With PBEsol, we obtain for chalcopyrite CdSiAs2 ((100) biaxial strain, ε = +1%) a lowest zone-centre optic mode frequency (negative when imaginary) of 45.89 cm⁻¹.
Calculations on Ti2Te (P63/mmc) with MACE-MPA-0 (machine-learned potential) yield a lowest zone-centre optic mode frequency (negative when imaginary) of 65.07 cm⁻¹.
With PBEsol+U+D4, we obtain for CaCu2SiO4 (I-42m) (remark: doubtful: it relaxed to a cell whose proportions differ from the given one's by over 8%) a lowest zone-centre optic mode frequency (negative when imaginary) of 89.35 cm⁻¹.
Calculations on GePb3C3Sn (Pmm2) with rVV10 yield a lowest zone-centre optic mode frequency (negative when imaginary) of 37.56 cm⁻¹.